When CdC₂O₂N₂H₆I₂ in P1̄ is calculated with r²SCAN+rVV10, the ⟨V_Bader⟩(Cd) is 17.2 Å^3, the ⟨V_Bader⟩(C) is 7.0 Å^3, the ⟨V_Bader⟩(O) is 17.0 Å^3, the ⟨V_Bader⟩(N) is 17.6 Å^3, the ⟨V_Bader⟩(H) is 4.4 Å^3 and the ⟨V_Bader⟩(I) is 49.0 Å^3.

We ran r2SCAN on AgPbSF in P4/nmm and found that its ⟨V_Bader⟩(Ag) is 17.8 Å^3, its ⟨V_Bader⟩(Pb) is 21.2 Å^3, its ⟨V_Bader⟩(S) is 23.8 Å^3 and its ⟨V_Bader⟩(F) is 13.2 Å^3.

When CrKRb₂F₆ in I4/m is calculated with r²SCAN+U, the ⟨V_Bader⟩(Rb) is 25.2 Å^3, the ⟨V_Bader⟩(K) is 18.0 Å^3, the ⟨V_Bader⟩(Cr) is 7.4 Å^3 and the ⟨V_Bader⟩(F) is 15.2 Å^3.

When Ti4CoGa in P4/mcc is calculated with r2SCAN, the ⟨V_Bader⟩(Ti) is 13.5 Å^3, the ⟨V_Bader⟩(Co) is 19.2 Å^3 and the ⟨V_Bader⟩(Ga) is 21.3 Å^3.

When Ta₃Ti₄HfN₈ in R3̄m is calculated with r2SCAN, the ⟨V_Bader⟩(Hf) is 10.3 Å^3, the ⟨V_Bader⟩(Ti) is 7.9 Å^3, the ⟨V_Bader⟩(Ta) is 10.9 Å^3 and the ⟨V_Bader⟩(N) is 11.0 Å^3.

When Be₂TlRbF₆ in Imma is calculated with r2SCAN, the ⟨V_Bader⟩(Rb) is 23.5 Å^3, the ⟨V_Bader⟩(Tl) is 28.0 Å^3, the ⟨V_Bader⟩(Be) is 1.3 Å^3 and the ⟨V_Bader⟩(F) is 16.2 Å^3.

When Na₂S₅ in Pnma is calculated with r2SCAN, the ⟨V_Bader⟩(Na) is 9.6 Å^3 and the ⟨V_Bader⟩(S) is 28.6 Å^3.

We ran r2SCAN on PdMoZrHf in F4̄3m and found that its ⟨V_Bader⟩(Hf) is 14.7 Å^3, its ⟨V_Bader⟩(Zr) is 14.1 Å^3, its ⟨V_Bader⟩(Mo) is 22.2 Å^3 and its ⟨V_Bader⟩(Pd) is 21.4 Å^3.